{"compound": "NaSi", "space_group": "P3m1", "method": "rev-vdW-DF2", "calculated band gap [eV]": 0.00}
{"compound": "NaLiSe", "space_group": "F4̄3m", "method": "TASK", "remark": "doubtful", "harmonic average of the effective mass of holes over crystal directions [m_0]": 0.992}
{"compound": "Sr₃Ti₂ZrO₉", "space_group": "P3̄m1", "method": "MACE-MPA-0 (machine-learned potential)", "Hill-averaged shear modulus GH [GPa]": 95.33, "E_Hill [GPa]": 238.8, "c11 [GPa]": 289.9, "c12 [GPa]": 99.85, "c13 [GPa]": 101.7, "c33 [GPa]": 263.6}
{"compound": "K2PbGeBr6", "space_group": "R3", "method": "LDA", "remark": "doubtful: it relaxed to a cell whose proportions differ from the given one's by over 8%", "electron band mass [m_0]": 0.48}
{"compound": "Si7Ge", "space_group": "I-42m", "method": "GGA-PBEsol", "c33 [GPa]": 151.8, "c44 [GPa]": 72.98, "Poisson's ratio (Hill)": 0.227, "theoretical Vickers hardness (Hv, empirical model) [GPa]": 9.155, "polycrystalline longitudinal sound velocity [km s⁻¹]": 7.904, "S-wave velocity of the polycrystalline material [km s⁻¹]": 4.699}
{"compound": "PdNi2Ge4", "space_group": "R-3m", "method": "HSE", "calculated band gap [eV]": 0.00}
{"compound": "ordered SnS₁.₅Te₀.₅", "space_group": "P3̄m1", "system": "+1% biaxial strain in the (0001) plane", "method": "rVV10", "cell volume per atom [Å^3/atom]": 26.4}
{"compound": "HgB₂Si₈N₈", "space_group": "P3̄m1", "method": "r2SCAN+D3(BJ)", "cell volume per atom [Å^3/atom]": 18.7}